DFT results

1. cubic VO2 (space group Fm-3m): rSCAN net spin moment 0.33 μ_B/atom
2. monoclinic HSbSe2 (space group C2/m): HSE06+D3 computed lowest direct bandgap 1.832 eV, median ħω of optical transitions 4.450 eV
3. Au12In3Sn (space group P4/mmm): SevenNet-l3i5 (machine-learned potential) formation energy from the elements -0.10 eV/atom
4. AuCu3-type NpGa3: PBEsol formation energy from the elements -0.19 eV/atom
5. Sr2AgBi (space group Fm-3m): PBEsol0 computed band-gap energy 0.43 eV
6. tetragonal TaW4Ru4 (space group I4/mmm): r2SCAN near-Fermi-level density of states (DOS, window half-width ≈ 0.2 eV) 0.884 states/eV per atom, arithmetic mean of the Voigt and Reuss shear moduli 109.1 GPa, Hill-averaged Young's modulus 290.7 GPa, C11 409.5 GPa, C12 223.3 GPa, C13 222.2 GPa
7. cubic Sr2TiPtO6 (space group Fm-3m): PBEsol strong optical absorption onset E_onset at 10 μm⁻¹ 2.696 eV, refractive index n (λ = 589 nm) 2.857, imaginary part of the refractive index at 589 nm 0.079, refractive index n (λ = 193 nm) 1.780, imaginary part of the refractive index at 193 nm 1.274
8. trigonal WVSi4C6 (space group P3m1): PBEsol mean atomic volume 10.9 A^3/atom
9. NbGaF3 (space group Pm-3m): r2SCAN formation energy from the elements -1.75 eV/atom
10. cubic Hf3AuN (space group Pm-3m), (110) in-plane biaxial strain of -1%: HSE06 computed band-gap energy 0.00 eV
11. tetragonal U2Co2Ga (space group P4/mbm): PBEsol mean atomic volume 16.3 A^3/atom
12. tetragonal MnBiO4 (space group I41/amd), parallel magnetic moments: PBEsol+SOC largest on-site spin moment 1.665 μB, largest magnitude of the atomic orbital moment μL 0.048 μB
13. tetragonal RbKBrI (space group P4/mmm): PET-OMat-S+D3(BJ) (machine-learned potential) formation energy from the elements -1.86 eV/atom
14. Si2CAs4 (space group Aea2): HSE06 computed band-gap energy 0.37 eV
15. InAl6P6Sb (space group R3m): PET-OMAD-S (machine-learned potential) bulk modulus 74 GPa
16. orthorhombic Sn2Hg2SeTe3 (space group Cmmm): PET-OMAD-S (machine-learned potential) formation energy from the elements -0.21 eV/atom
17. AgCuZnSiSe4 (space group I-4): r2SCAN+rVV10 formation energy from the elements -0.43 eV/atom
18. Ba5ZnCd5 (space group Amm2), -1% biaxial strain in the (001) plane: r2SCAN near-Fermi-level density of states (DOS, window half-width ≈ 0.4 eV) 0.866 states/eV per atom, ΔE vs. the undeformed cell 0.900 meV per atom, average of the two in-plane principal stresses (tension taken as positive) -0.384 GPa
19. TiFeCoIn (space group F-43m): r2SCAN C44 110.2 GPa, Poisson's ratio νH in the Hill approximation 0.263, polycrystalline longitudinal sound velocity 6.205 km s⁻¹, speed of sound (shear waves, polycrystal) 3.518 km s⁻¹, ΘD (elastic) 488.2 K
20. tetragonal NbTe4 (space group P4/mcc), [001] axis strained by +2.25%, remaining dimensions unchanged: r2SCAN ΔE vs. the undeformed cell 4.189 meV per atom, σ (uniaxial, tension positive) 1.983 GPa
21. monoclinic LaCN2Cl (space group P21/m), -3.6% biaxial (001) strain at constant perpendicular cell length: revTPSS electron band mass 1.40 m_0
22. rhombohedral MnCo4Te6 (space group R-3), (0001) in-plane biaxial strain of -1%: PBEsol (remark: not the ground state) ε⊥ (normal to the (0001) plane) 1.198 %
23. Na2NiO2 (space group Immm), -1.5% biaxial strain in the (100) plane, other dimensions held: MACE-MPA-0 (machine-learned potential) ΔE vs. the undeformed cell 2.364 meV per atom, average of the two in-plane principal stresses (tension taken as positive) -1.917 GPa
24. hexagonal Mg2ZnBN3 (space group P63/mmc): PBEsol electron band mass 0.22 m_0
25. CH4N2Se (space group Pmc21), at 3 GPa: HSE06+BSE binding energy of the first direct exciton 0.653 eV, refractive index at 589 nm including excitonic effects 2.171
26. C12H12Cl12 (space group P-1): r2SCAN+rVV10 directional harmonic mean hole mass ⟨1/mh*⟩⁻¹ 3.284 m_0
27. monoclinic MnO4 (space group P2/m), ferromagnetic (010) sheets with alternating magnetization: r2SCAN+D3(BJ) (remark: doubtful: the run may have ended in a false, metastable or unconverged electronic or spin state) near-Fermi-level density of states (DOS, window half-width ≈ 0.4 eV) 0.758 states/eV per atom, largest on-site spin moment 1.944 μB
28. tetragonal TiMnFe2Ir2Al2 (space group P-4m2): SevenNet-l3i5 (machine-learned potential) mean atomic volume 13.0 A^3/atom
29. NpAs (space group Fm-3m): PBEsol computed band-gap energy 0.00 eV
30. Hf2N (space group I41/amd), +2.4% uniaxial strain along [110]: r2SCAN (remark: doubtful) ΔE vs. the undeformed cell 6.127 meV per atom
31. hexagonal Sc2InS (space group P63/mmc): LDA formation energy from the elements -1.41 eV/atom
32. Ta3NbO6 (space group P-1), +1.2% uniaxial strain along [100]: PET-OMAD-S (machine-learned potential) mean atomic volume 13.4 A^3/atom